compound & symmetry & case & method & remark & energy of formation [eV] \\
\hline
BaMg$_4$In$_8$ & C2/m & neutral point defect In$_{\mathrm{Mg}}$ (site 1 of 2), 26 atoms per supercell, pure elements as reference & PET-OMAD-S (machine-learned potential) & doubtful & 0.38 \\